Computed values

amorphous Si₄₀O₇₀ (SiOₓ, x = 1.75), reaction Si-O + HBr → Si-Br + H-O of one molecule with one Si-O bond, scission of a representative 1.63 Å bond, with 4 O around the attacked silicon and 2 Si subtending 137° at the leaving oxygen by rev-vdW-DF2 on r2SCAN+rVV10 geometries (remark: the same calculation in r2SCAN+rVV10 missed its lab check on reaction energies; the glass is a bond-switching model) -> energy of the product minus that of the free molecule plus the empty glass 1.30 eV